Computed values

DFT (PBEsol) run on Co6 cluster on a (101)-oriented α-cristobalite SiO₂ substrate with NH₂ at an areal density of 4.9 nm⁻², non-reacted adsorption configuration (remark: the same calculation in r2SCAN+rVV10 missed its lab check; may include a change of the surface itself; the surface is metastable, as it has a lower form; the flat form isn't level) finished: E_upright/heaped − E_flat = -2.35 eV
DFT (PBEsol) run on cluster of 2 Zn atoms on a single layer of 1T-PtSe₂, non-reacted adsorption configuration (remark: the same calculation in r2SCAN+rVV10 missed its lab check) finished: E_upright/heaped − E_flat = 0.31 eV
RPBE run on cluster of 4 Nb atoms on the clean Ti termination of TiN(111), non-reacted adsorption configuration (remark: the same calculation in r2SCAN+rVV10 missed its lab check; the slab's magnetism may be an artefact) finished: E_upright/heaped − E_flat = 1.36 eV
r2SCAN+rVV10 run on a 4-atom Sb cluster on bare MgO(100), unreacted with the surface (remark: this method missed its lab check) finished: E_upright/heaped − E_flat = -1.32 eV
HSE06+D3(BJ)//r2SCAN+rVV10 run on Zn_4 on hydroxylated m-HfO₂(1̄11) (2.3 terminal and 2.3 bridging OH groups per nm²), non-reacted adsorption configuration (remark: the same calculation in r2SCAN+rVV10 missed its lab check) finished: E_upright/heaped − E_flat = -0.17 eV